First-principles data

Calculations on CoPO4 (space group Pnma) (at 600 K) with r2SCAN+U yield a 50% thermal conductivity accumulation frequency of 72 cm⁻¹ and a 90% thermal conductivity accumulation frequency of 200 cm⁻¹.

Calculations on Ba3Y2Cu2PtO10 (space group C2/m) (at 300 K) with r²SCAN yield a 50% thermal conductivity accumulation frequency of 54 cm⁻¹ and a 90% thermal conductivity accumulation frequency of 199 cm⁻¹.

Calculations on α-TiNBr (space group Pmmn) (at 300 K) with r2SCAN+rVV10 yield a 50% thermal conductivity accumulation frequency of 70 cm⁻¹ and a 90% thermal conductivity accumulation frequency of 367 cm⁻¹.

With r2SCAN+rVV10, we obtain for ZrBa4As4 (space group P42/nmc, #137) (calculated at 300 K) a 50% thermal conductivity accumulation frequency of 27 cm⁻¹ and a 90% thermal conductivity accumulation frequency of 77 cm⁻¹.

With r2SCAN+rVV10, we obtain for MnSbSe4 (space group P2/m, #10) (calculated at 600 K) a 50% thermal conductivity accumulation frequency of 51 cm⁻¹ and a 90% thermal conductivity accumulation frequency of 99 cm⁻¹.

With r2SCAN+U, we obtain for Ba5Sm8Mn4O21 (space group I4/m) (at 600 K) a 50% thermal conductivity accumulation frequency of 41 cm⁻¹ and a 90% thermal conductivity accumulation frequency of 241 cm⁻¹.

With r²SCAN, we obtain for 51R-SiC (space group R3m) (at 300 K) a 50% thermal conductivity accumulation frequency of 161 cm⁻¹ and a 90% thermal conductivity accumulation frequency of 346 cm⁻¹.

Calculations on BeCu2GeTe4 (space group I-4, #82) (calculated at 300 K) with r2SCAN+rVV10 yield a 50% thermal conductivity accumulation frequency of 36 cm⁻¹ and a 90% thermal conductivity accumulation frequency of 76 cm⁻¹.

With r2SCAN+rVV10, we obtain for PbO (space group Pmn21, #31) (calculated at 300 K) a 50% thermal conductivity accumulation frequency of 42 cm⁻¹ and a 90% thermal conductivity accumulation frequency of 206 cm⁻¹.

Calculations on weberite Pb2Sb2O7 (space group Ima2, #46) (calculated at 600 K) with r²SCAN yield a 50% thermal conductivity accumulation frequency of 90 cm⁻¹ and a 90% thermal conductivity accumulation frequency of 547 cm⁻¹.

Calculations on VMn2Se6 (space group C2/m, #12) (calculated at 300 K) with r2SCAN+rVV10 yield a 50% thermal conductivity accumulation frequency of 42 cm⁻¹ and a 90% thermal conductivity accumulation frequency of 92 cm⁻¹.

With r2SCAN+rVV10, we obtain for ordered CaSe0.75S0.25 (space group P4/mmm, #123) (calculated at 600 K) a 50% thermal conductivity accumulation frequency of 72 cm⁻¹ and a 90% thermal conductivity accumulation frequency of 132 cm⁻¹.

Calculations on Zn2Ag2Ba3P4 (space group P-3m1, #164) (calculated at 300 K) with r2SCAN+rVV10 yield a 50% thermal conductivity accumulation frequency of 52 cm⁻¹ and a 90% thermal conductivity accumulation frequency of 140 cm⁻¹.

With r²SCAN, we obtain for BaSi2B2O8 (space group Pnma, #62) (calculated at 300 K) a 50% thermal conductivity accumulation frequency of 59 cm⁻¹ and a 90% thermal conductivity accumulation frequency of 355 cm⁻¹.

With r²SCAN, we obtain for MoB-type WB (calculated at 600 K) a 50% thermal conductivity accumulation frequency of 103 cm⁻¹ and a 90% thermal conductivity accumulation frequency of 165 cm⁻¹.

With r2SCAN+rVV10, we obtain for grumiplucite (HgBi2S4) (calculated at 300 K) a 50% thermal conductivity accumulation frequency of 26 cm⁻¹ and a 90% thermal conductivity accumulation frequency of 87 cm⁻¹.

Calculations on α-B (space group R-3m, #166) (calculated at 300 K) with r²SCAN yield a 50% thermal conductivity accumulation frequency of 174 cm⁻¹ and a 90% thermal conductivity accumulation frequency of 369 cm⁻¹.

With r²SCAN, we obtain for Pr2O2Te (space group I4/mmm, #139) (calculated at 300 K) a 50% thermal conductivity accumulation frequency of 73 cm⁻¹ and a 90% thermal conductivity accumulation frequency of 374 cm⁻¹.

With r2SCAN+rVV10, we obtain for TeO2 (space group P-1, #2) (calculated at 300 K) a 50% thermal conductivity accumulation frequency of 36 cm⁻¹ and a 90% thermal conductivity accumulation frequency of 151 cm⁻¹.

With r²SCAN, we obtain for Sm2SiO4Te (space group Pbcm, #57) (calculated at 300 K) a 50% thermal conductivity accumulation frequency of 57 cm⁻¹ and a 90% thermal conductivity accumulation frequency of 172 cm⁻¹.

Calculations on Tm2O2(CN2) (space group P-3m1) (at 600 K) with r²SCAN yield a 50% thermal conductivity accumulation frequency of 76 cm⁻¹ and a 90% thermal conductivity accumulation frequency of 177 cm⁻¹.

With r²SCAN, we obtain for CuZnCr4S8 (space group F-43m) (at 300 K) a 50% thermal conductivity accumulation frequency of 51 cm⁻¹ and a 90% thermal conductivity accumulation frequency of 134 cm⁻¹.

Calculations on rhombohedral NiLaO3 (calculated at 300 K) with r2SCAN+U yield a 50% thermal conductivity accumulation frequency of 153 cm⁻¹ and a 90% thermal conductivity accumulation frequency of 468 cm⁻¹.

Calculations on Ni2P2Se3S3 (space group P1, #1) (calculated at 600 K) with r2SCAN+rVV10 yield a 50% thermal conductivity accumulation frequency of 41 cm⁻¹ and a 90% thermal conductivity accumulation frequency of 83 cm⁻¹.

With r2SCAN+rVV10, we obtain for GaS (space group R3m, #160) (calculated at 600 K) a 50% thermal conductivity accumulation frequency of 72 cm⁻¹ and a 90% thermal conductivity accumulation frequency of 133 cm⁻¹.

Calculations on ordered GeTe0.5S0.5 (space group P21/m, #11) (calculated at 300 K) with r²SCAN yield a 50% thermal conductivity accumulation frequency of 48 cm⁻¹ and a 90% thermal conductivity accumulation frequency of 104 cm⁻¹.

Calculations on V4SrO9 (space group P4/n, #85) (calculated at 600 K) with r2SCAN+U yield a 50% thermal conductivity accumulation frequency of 60 cm⁻¹ and a 90% thermal conductivity accumulation frequency of 357 cm⁻¹.

Calculations on In2Te5(I) (space group Cc, #9) (calculated at 300 K) with r2SCAN+rVV10 yield a 50% thermal conductivity accumulation frequency of 26 cm⁻¹ and a 90% thermal conductivity accumulation frequency of 66 cm⁻¹.

With r²SCAN, we obtain for monoclinic CaSi2O5 (calculated at 300 K) a 50% thermal conductivity accumulation frequency of 94 cm⁻¹ and a 90% thermal conductivity accumulation frequency of 318 cm⁻¹.

With r²SCAN, we obtain for Al2SrS4 (space group Fddd, #70) (calculated at 600 K) a 50% thermal conductivity accumulation frequency of 41 cm⁻¹ and a 90% thermal conductivity accumulation frequency of 189 cm⁻¹.

With r2SCAN+U, we obtain for ZnNi9O10 (space group P-1) (at 600 K) a 50% thermal conductivity accumulation frequency of 84 cm⁻¹ and a 90% thermal conductivity accumulation frequency of 254 cm⁻¹.

Calculations on AgS2 (space group C2/m) (at 600 K) with r2SCAN+rVV10 yield a 50% thermal conductivity accumulation frequency of 45 cm⁻¹ and a 90% thermal conductivity accumulation frequency of 83 cm⁻¹.